DFT results

Q: What does PBEsol give for Fe2PtPd in I4/mmm, No. 139?
A: The volume is 13 A^3/atom.

Task: estimate the r2SCAN result for the (010) surface plane of HfTaNbC3 in Imm2, No. 44 (9.0 Å film).
Answer: surface energy σ 1.6 J/m2

Q: What does PBE give for neutral antisite Se on the Ga sublattice (next to 1 Ga, 1 S and 2 Se) in a sheet of ordered GaSe0.5S0.5 (36-atom cell) (remark: doubtful)?
A: The CBM depth below vacuum is 5.4 eV.

Q: What does r2SCAN+rVV10 give for N substituting for O in HAlO2 in Pa-3 (1 in 16)?
A: The total spin moment per cell is 1 μB and the largest on-site spin moment is 0.381 μB.